Calculated properties

## PbSe (Fm-3m)
DFT (r2SCAN) results
remark: a coarse k-mesh leaves it low
high-frequency permittivity ε∞: 16.5
lab value: electronic permittivity = 22.9 (298 K)

## Mg2Sn(111) covered by SiO2(101) [P41212]
r2SCAN+rVV10 results
work of separation (WoS): 1.86 J m-2
shortest nearest-neighbor distance across the interface: 2.02 angstrom
dipole potential step across the interface: 1.84 eV

## Zr3Cu4Si2 deposited on InAlAs2(001)
DFT (r2SCAN) results
interface energy: 0.39 J m-2

## Pm-3m Rb3AuO(100) on Cmc21 Rb2Se3(010)
r2SCAN+rVV10 results
work of separation (WoS): 0.48 J m-2
shortest nearest-neighbor distance across the interface: 2.70 angstrom
dipole potential step across the interface: -0.01 eV

## ScS(100) covered by Hf(10-10)
r2SCAN+rVV10 results
work of separation (WoS): 2.07 J m-2
shortest nearest-neighbor distance across the interface: 2.53 angstrom
ΔΦ (Hf relative to ScS): 1.24 eV

## cubic LaAlO3(110) covered by AgAlS2(101)
r2SCAN+rVV10 results
work of separation (WoS): 1.41 J m-2
shortest nearest-neighbor distance across the interface: 1.75 angstrom
dipole potential step across the interface: 1.42 eV

## CdZnTe2(100) [zincblende (110)] covered by In4Te3(010)
r2SCAN+rVV10 results
work of separation (WoS): 0.31 J m-2
shortest nearest-neighbor distance across the interface: 2.96 angstrom
dipole potential step across the interface: -0.33 eV

## tellurium in palladium at 700 K
DFT (r2SCAN) results
ΔG_seg at grain boundaries: -0.585 eV
solute segregation energy at the strongest trapping site: -0.922 eV
volume change per dissolved impurity atom: 5.406 Å3

## Ba2ZrS4(001)/SrZrN2(10-14) heterojunction
r2SCAN+rVV10 with HSE06 band edges results
valence band offset ΔEv (positive if lower in SrZrN2): -0.95 eV
conduction band offset ΔEc (positive if lower in SrZrN2): -0.73 eV

## Mg in place of Al or Ga at the interface of AlAs on GaAs(001), 1.56×10¹⁴ per cm²
hybrid DFT (HSE06) results
E_seg (relative to bulk GaAs): 0.04 eV
E_seg (relative to bulk AlAs): -0.09 eV
partitioning energy (bulk AlAs minus bulk GaAs): 0.13 eV

## a-ZrO2 on InAs
DFT (r2SCAN) results
remark: a learned potential made the glass; this method failed its lab check
dielectric layer mass density: 5.262 g/cm3
electronic contribution to the insulator's dielectric constant: 4.525

## C2/c CaAl4O7(110) on Fm-3m SrO(100)
r2SCAN+rVV10 with HSE06 band edges results
valence band offset ΔEv (positive if lower in SrO): -1.03 eV
conduction band offset ΔEc (positive if lower in SrO): 0.07 eV